- GaN3Sr3 (No. 176): hybrid DFT (HSE06) computed least direct gap 1.53 eV, computed band gap with spin-orbit coupling 1.42 eV
- BiCoSb14Te24 (No. 8): r2SCAN+rVV10 computed band gap 0.0 eV